Computed values

Formula & System & Theory & Remark & Result \\
\hline
amorphous SiO2 with 4.1 OH per nm² & band of the O-C stretch of CH3 bonded to O (mixed with the Si-O stretch of O bonded to Hf and Si; the 3rd highest in wavenumber of 3 such; 2 modes per cell) at the reacting site before the step O-H* + O-Hf(OMe)3* → (O)2Hf(OMe)2* + MeOH (earlier: Hf(OMe)4 monomer binds at O-H and loses OMe as MeOH), 1.5 nm² cell & DFT (PBEsol) & one small patch, and a learned potential made the glass & average length of the stretching bonds 1.424 Å \\
uncovered (0001) face of ruthenium & band of the Si-H stretch of SiH bonded to three Ru (one mode per cell) at the reacting site before the step SiH2* → SiH* + H* (earlier: SiH4 dissociates at its bond to H, then the fragment gives H to the face), in-plane cell area of 1.0 nm² & rev-vdW-DF2 & one H had left the Si atom beforehand, which the equation doesn't show & average length of the stretching bonds 1.503 Å \\
silicon (100)-(2×1) surface with one NH2 group and one hydrogen atom per dimer and the groups lined up on one side of the row & band of the Hf-Cl stretch of Cl bonded to Hf (the lower in wavenumber of 2 such; one mode per cell) at the reacting site after the step N-H* + HfCl4 → N-HfCl3* + HCl, in-plane cell area of 1.2 nm² & r2SCAN+rVV10 & the product may have lower forms & average length of the stretching bonds 2.407 Å; k∥ (Cartesian, interatomic, along the bond) 8.9 eV/Å² \\
bare W(110) & band of the symmetric W-N stretch of N bonded to two C and two W (mixed with the motion of the slab's own bonds; one mode per cell) at the reacting site after the step SiMe3(NMe2) → SiMe3* + NMe2*, 1.1 nm² cell & r2SCAN+rVV10 & the product may have lower forms & average length of the stretching bonds 2.213 Å; k∥ (Cartesian, interatomic, along the bond) 4.8 eV/Å²; participation of the named motion in the band 50 % \\
hydroxylated α-Al2O3(0001), with 15.3 bridging OH per nm² & band of the Al-O stretch of OH bonded to two Al (mixed with the bend of OH bonded to two Al; 2 modes per cell) at the reacting site before the step O-H* + O-Hf(OH)3* → (O)2Hf(OH)2* + H2O (earlier: HfCl4 binds at O-H and loses Cl as HCl, then H2O replaces the grafted group's Cl with OH, releasing HCl (three times)), 1.4 nm² cell & r2SCAN+rVV10 & - & average length of the stretching bonds 1.806 Å; k∥ (Cartesian, interatomic, along the bond) 11.4 eV/Å² \\
amorphous InGaZnO4 with 6.9 OH/nm² & band of the O-H stretch of hydrogen-bonded OH bonded to In and Zn (mixed with the O-H stretch of hydrogen-bonded OH bonded to two Zn; one mode per cell) at the reacting site before the step O-H* + O-SiH2(NEt2)* → (O)2SiH2* + HNEt2 (earlier: SiH2(NEt2)2 binds at O-H and loses NEt2 as HNEt2), in-plane cell area of 1.2 nm² & r2SCAN+rVV10 & one small patch, and a learned potential made the glass & average length of the stretching bonds 0.970 Å; k∥ (Cartesian, interatomic, along the bond) 46.2 eV/Å²; participation of the named motion in the band 55 %; H···O hydrogen bond distance 2.05 Å \\
hydroxylated monoclinic HfO2(001), with 7.6 bridging OH per nm² & band of the O-H stretch of hydrogen-bonded OH bonded to two Hf (3 modes per cell) at the reacting site before the step O-H* + MoO2Cl2 → O-MoO2Cl* + HCl, 1.1 nm² cell & r2SCAN+rVV10 & - & average length of the stretching bonds 0.981 Å; k∥ (Cartesian, interatomic, along the bond) 40.7 eV/Å²; H···O hydrogen bond distance 1.96 Å \\